[GGA-PBEsol] F_i at the Σ9(221)[1-10] STGB in NiAl (CsCl type), solute coverage 1.35 atoms/nm² (remark: not checked against measurements; a lower structure may exist): segregation energy relative to the equivalent site in bulk NiAl (negative if bound), most stable site = -2.24 eV